At the r2SCAN meta-GGA level, cubic YHg (111) [Pm-3m] shows a WF of 3.42 eV.